First-principles data

When NbVReMoB4 (Amm2) (-0.5% biaxial strain in the (100) plane) is calculated with r2SCAN, the longest distance from Re to its first shell of neighbours is 2.419 Å and the strain normal to the (100) plane is 0.340 %.

When ReWCr10 (P-1, triclinic) is calculated with r2SCAN, the longest distance from Re to its first shell of neighbours is 2.894 Å.